Simulation summary

amorphous InGaZnO4, O atom (bonded to 1 In, 1 Ga and 2 Zn at 1.84 to 2.33 Å), defect-free, quenched sample 2; DFT (r2SCAN) (remark: such values missed their lab check; a learned potential made the glass); ¹⁷O quadrupolar coupling constant C_Q -2.81 MHz; EFG asymmetry parameter η 0.83
amorphous SiO2 with 4.1 OH per nm², (dimethylamino)dimethyl(octyl)silane adsorbed, 2.90 nm² cell, gas at 10 Pa; transition-state theory on optB88-vdW//r2SCAN+rVV10 (remark: not checked against measurements; crowded by its periodic images; one patch of a glass that a learned potential made; the slab has a lower form); log10 of the equilibrium fractional coverage by the intact molecule at 250 °C, ignoring reactions -0.6